According to DFT-r2SCAN, layered hexagonal phase of AlN containing zinc at 16.7% and titanium at 16.7% of the cation sites, constrained to stay flat (epitaxial constraint: wurtzite-phase (0001), biaxial strain -1%, single quasirandom configuration, Al32Zn8Ti8N48) (remark: not checked against measurements) has a total energy difference with respect to the wurtzite-phase film of 405.8 meV per formula unit.
According to DFT (LDA), layered hexagonal AlN (held flat) where O fills 6.25% of the anion sites and compensating vacancies fill 2.08% of the cation sites (clamped to the wurtzite phase's (0001) plane at +3% biaxial strain, Al47N45O3 cell) (remark: not checked against measurements) has a total energy difference with respect to the wurtzite-phase film of 163.1 meV per formula unit.
At the HSE06 on r2SCAN+rVV10 geometries level, layered hexagonal phase of AlN containing magnesium at 8.33% and silicon at 8.33% of the cation sites, constrained to stay flat (epitaxial constraint: wurtzite-phase (0001), biaxial strain +2%, single quasirandom configuration, Al40Mg4Si4N48) (remark: not checked against measurements) shows a total energy difference with respect to the wurtzite-phase film of 274.5 meV per formula unit.